DFT results

When neodymium hydride oxide in P4/nmm, no. 129 is calculated with r²SCAN, the electron effective mass in the ab plane is 0.50 m_0 and the electron m* (∥ c) is 0.61 m_0.
We ran r²SCAN on NbMnCoAl in F-43m, no. 216 and found that its shear modulus is 132 GPa, its E is 329 GPa, its Poisson ratio (ν) is 0.25, its mass density is 7.53 g/cm^3, its modulus of hydrostatic compression is 217 GPa and its universal anisotropy factor AU is 0.00.
When ScIr7 in Fm-3m, no. 225 is calculated with r²SCAN, the absorption cross section per particle volume (C_abs/V) for a small sphere immersed in water, 400 to 700 nm is 10 μm²/μm³ and the absorption cross section per particle volume (C_abs/V) for a small sphere immersed in water, 700 to 1350 nm is 2.3 μm²/μm³.
When Ba3InSe4Br in I4/mcm, no. 140 is calculated with r²SCAN+rVV10, the heat of formation is -1.99 eV atom⁻¹.
When NaLaBe2H8 in P-3 is calculated with r²SCAN shifted to the HSE06 gap, the optical absorption edge at 1 μm⁻¹ (direct transitions only) is 4.53 eV, the theoretical onset energy in excess of the band gap Eg is 0.06 eV, the optical absorption edge at 10 μm⁻¹ (direct transitions only) is 4.56 eV, the α_dir(589 nm) is 0.00 per μm and the η_max of an ideal 0.5 μm thick solar cell (direct transitions only) is 0.0 %.
We ran r²SCAN on Ti4Zn2CN in P-3m1 and found that its perceptual lightness L* is 73, its CIELAB a* is 1, its b* (CIELAB color) is -4 and its chroma in the CIE L*a*b* colour space is 4.
We ran r²SCAN on Y2CoAu in P4/mmm, no. 123 and found that its absorption cross section per particle volume (C_abs/V) for a small sphere immersed in water, 400 to 700 nm is 20 μm²/μm³ and its absorption cross section per particle volume (C_abs/V) for a small sphere immersed in water, 700 to 1350 nm is 8.5 μm²/μm³.
When Sc2MgIr in P4/mmm, no. 123 is calculated with r²SCAN, the 3d-projected electron count per Sc site in the occupied bands is 1.9, the centroid of the occupied Sc 3d PDOS (EF = 0) is -2.22 eV, the 5d-projected electron count per Ir site in the occupied bands is 8.1 and the centroid of the occupied Ir 5d PDOS (EF = 0) is -3.23 eV.